DFT results

| compound | system | functional | remark | reaction energy for separately adsorbed reactants and products [eV] |
|---|---|---|---|---|
| MoO(OH)I2* → MoOI2* + OH* on Mo(110) | - | r2SCAN+rVV10//rev-vdW-DF2 | this method puts whole depositions too far uphill | -0.26 |
| the reaction AlH3(N(CH3)3)* → AlH2(N(CH3)3)* + H* on Al/Ir-terminated IrAl(110) | - | r2SCAN+rVV10//rev-vdW-DF2 | this method puts whole depositions too far uphill; a bond is so stretched that an adsorbate may be little more than its pieces | -0.12 |
| CCHCHCC* → CHCHC* + C2* on Ru(10-15) | - | optB88-vdW//rev-vdW-DF2 | not checked against measurements | -0.21 |
| the reaction CH3C(C)CCH2* → CH3CC* + CH2C* on Ru/Si-terminated CsCl-type RuSi(110) | - | optB88-vdW//rev-vdW-DF2 | not checked against measurements | 0.50 |
| reaction Ir(EtCp)(chd)* → Ir(chd)* + (EtCp)* on Ir(211) | chd: 1,3-cyclohexadiene | RPBE//rev-vdW-DF2 | this method puts whole depositions too far uphill | -1.57 |
| elementary step SiF2I2* → SiFI2* + F* on the Ni-terminated (100) surface of δ-Ni2Si (axes b < a < c) | - | optB88-vdW//rev-vdW-DF2 | not checked against measurements | -0.61 |
| reaction Co(CH3N(CH3)CH2CHN(CH3)CH3)Cl* → Co(CH3N(CH3)CH2CHN(CH3)CH3)* + Cl* on Co(0001) | - | rev-vdW-DF2 | this method puts whole depositions too far uphill | -0.21 |
| the reaction AlF3* → AlF2* + F* on Al-terminated Al3Ta(110) | - | optB88-vdW//rev-vdW-DF2 | this method puts whole depositions too far uphill | 0.83 |